DFT results

r²SCAN ΔSCF run on baddeleyite-type HfO2, complex formed by a S dopant on an O site and a Ba dopant on a Hf site (SO–BaHf), charge -2, on the O site with 3 Hf at 2.04 to 2.14 Å, atom: S with 4 Hf at 2.40 to 3.22 Å, 9 O at 2.63 to 3.07 Å and 1 Ba at 2.87 Å, part of the defect (remark: such values missed their lab check, which had only other elements) finished: S 2p XPS chemical shift vs. S on the O site (q = 0) = -0.61 eV, initial-state S 2p binding-energy shift with respect to the S_O defect with charge 0 = -0.56 eV, final-state relaxation contribution to the S 2p BE shift (reference: S on the O sublattice at charge 0) = -0.05 eV
r²SCAN ΔSCF run on sphalerite (ZnS), complex formed by a Zn vacancy and a S vacancy (VZn–VS), charge -2, atom: S with 3 Zn at 2.26 Å, 2.2 Å from the defect (remark: such values missed their lab check, which had only other elements) finished: S 2p core-level binding energy shift from the defect-free crystal = -1.56 eV, initial-state component of the sulfur 2p XPS chemical shift, referenced to the defect-free host = -1.61 eV, final-state term of the S 2p CLS (referenced to the defect-free bulk) = 0.05 eV
r²SCAN ΔSCF run on 4H-SiC, complex formed by a S dopant on a C site and a S dopant on a C site (SC–SC), 4H polytype, charge 0, on the C site with 4 Si at 1.89 Å and the C site with 4 Si at 1.88 to 1.90 Å, atom: S with 4 Si at 2.17 to 2.54 Å, part of the defect (remark: such values missed their lab check, which had only other elements) finished: S 2p XPS chemical shift vs. S on the C site (q = +2) = -1.52 eV, initial-state S 2p binding-energy shift with respect to the S_C defect with charge +2 = -1.46 eV, final-state relaxation contribution to the S 2p BE shift (reference: S on the C sublattice at charge +2) = -0.06 eV
PBEsol ΔSCF on HSE06+D3(BJ) geometries run on amorphous SiO2 on single-layer MoS2, S atom (bonded to 3 Mo at 2.38 to 2.40 Å; 2.2 Å from the defect's centre; 1.6 Å into the monolayer MoS2 from the interface) at an S vacancy with added 2 F (charge 0; 0.8 Å into the monolayer MoS2 from the interface) in a stack (remark: atoms' shifts narrowly missed their lab check; one small model of the interface) finished: S 2p BE shift with respect to the mean line of pristine 1L MoS2 = 0.05 eV, initial-state part of the S 2p shift (relative to the mean line inside the monolayer MoS2 without the defect) = 0.10 eV, final-state (screening) part of the S 2p shift (relative to the mean line inside the monolayer MoS2 without the defect) = -0.05 eV
HSE06 ΔSCF on r²SCAN geometries run on 2H-MoS2, complex formed by an interstitial H atom and a Se dopant on a S site (H_{i}–Se_{S}), 2H polytype, at the measured lattice, charge +1, atom: S with 1 H at 1.37 Å and 3 Mo at 2.37 Å, 1.4 Å from the defect (remark: such values missed their lab check, which had only other elements) finished: S 2p core-level binding energy shift from the defect-free crystal = 2.19 eV